Simulation summary

compound	symmetry	system	functional	result
W3TeS5	#8	-	DFT (LDA)	electron effective mass 0.53 m_e
CoNiSi2(001) surface	#4	4.4 Å film	PET-OMat-S (machine-learned potential)	γ_surf 1.3 J m⁻²